Simulation summary

[LDA] N (elemental nitrogen) in Immm, under 3 GPa (remark: doubtful): hole mass (harmonic mean over directions) = 3.343 m_e
[PBEsol] ordered In0.2Al0.8P0.8As0.2 in Imm2 (remark: doubtful): hole mass (harmonic mean over directions) = 0.326 m_e
[r2SCAN+rVV10] C16H8Te3 in P212121 (remark: doubtful): hole mass (harmonic mean over directions) = 2.455 m_e
[HSE06+D3] C3H7NO2 in P-1, under 2 GPa (remark: doubtful: two programs disagree under rVV10): hole mass (harmonic mean over directions) = 3.736 m_e